Computed values

| Crystal | Symmetry | System | Theory | Remark | Calculated band gap [eV] |
|---|---|---|---|---|---|
| Mg2 O4 Ti1 | Imma | - | HSE06 | - | 5.23 |
| Ba2 Pt1 | R$\bar{3}$m | - | HISS | - | 0.00 |
| Zr3NbN2 | Amm2 | - | HSE06 | - | 0.00 |
| In1 N2 Sc1 | P4/nmm | -0.75% biaxial strain in the (001) plane | r²SCAN | - | 0.85 |
| O2 Te1 Y2 | I4/mmm | - | HSE06 | - | 1.66 |
| As1 Ba1 H1 Zn1 | P3m1 | - | AM05 | - | 0.95 |
| Al1 In2 N4 Sc1 | Cmmm | -3% uniaxial strain along [001], other dimensions held | optB88-vdW | - | 1.14 |
| Cu1 F2 K1 | R$\bar{3}$m | - | GW (G₀W₀@HSE06) | - | 5.79 |
| Ru10 Ta1 Ti1 | Imm2 | - | HSE06 | - | 0.00 |
| WNi2 | Immm | +2% biaxial strain in the (001) plane | HSE06 | - | 0.00 |
| Pt3Pd6TlCd2 | C2/m | - | HSE12s | - | 0.00 |
| CuAu3F8 | C2/m | - | rVV10 | doubtful: two programs disagree under rVV10 | 0.20 |